Calculated properties

With a fit to the RPA's screening (on r²SCAN's bands), we obtain for AgAl3As2Se2 [P-4m2] an inverse screening radius of 1.19 Å⁻¹.